1. tetragonal Rb₂KNpF₈ [I4̄m2, No. 119]: r2SCAN+U net magnetic moment 0.2 μB/atom
2. monoclinic Zr₂Pd₂Zn₃ [C2/m, No. 12]: r2SCAN meta-GGA mean Bader charge (Zr) 1.57 e, mean Bader charge (Pd) -1.32 e, mean Bader charge (Zn) -0.17 e